According to r2SCAN+rVV10, KPdTe (space group P4/nmm) has a density ρ of 5.47 g/cm3, a formation energy with respect to competing phases of 147 meV/atom, a cohesive energy of the solid of 3.26 eV atom⁻¹ and a D(E_F) of 0.80 per eV per atom.

As measured, SiO2 (P3121) has a density of 2.65 g/cm³ (β-quartz (low-temperature, trigonal), 298 K) and a cohesive energy of 6.41 eV per atom (α-quartz). According to DFT-r2SCAN, low quartz (silica) has a density ρ of 2.63 g/cm3, a formation energy with respect to competing phases of -390 meV/atom and a cohesive energy of the solid of 6.47 eV atom⁻¹.

At the DFT-r2SCAN level, CsS6Sc4 (space group P2/m) shows a density ρ of 3.07 g/cm3, a formation energy with respect to competing phases of 25 meV/atom, a cohesive energy of the solid of 5.26 eV atom⁻¹ and a D(E_F) of 0.30 per eV per atom.

At the DFT-r2SCAN level, CoCuGa2 (space group Fm-3m) shows a density ρ of 8.80 g/cm3, a formation energy with respect to competing phases of 134 meV/atom, a cohesive energy of the solid of 3.60 eV atom⁻¹ and a D(E_F) of 0.45 per eV per atom.